Computed values

Task: estimate the r2SCAN result for diffusion of Ni along the Σ9 (221)[1-10] symmetric tilt grain boundary of fcc Ag (remark: this method missed its lab check; may depend on the cell's width).
Answer: migration barrier of the pair of substitutional Ni and a vacancy on Ag sites (along [1-10]) 0.37 eV and migration barrier of the pair of substitutional Ni and a vacancy on Ag sites (along [11-4]) 0.64 eV